{"compound": "TiRh₄Zn₂Ge", "space_group": "P4/mmm", "system": "neutral titanium-on-rhodium antisite, 32-atom cell", "method": "PBEsol", "density of states within about 0.4 eV of the Fermi energy [states/eV per atom]": 0.454}